Calculated properties

r²SCAN run on Zn substituting for Ni at the (110) twin boundary in MnP-type NiSi, 1.47 solute atoms per nm² (remark: not checked against measurements) finished: segregation energy at the most favourable site relative to the corresponding bulk NiSi site, negative if bound = -0.55 eV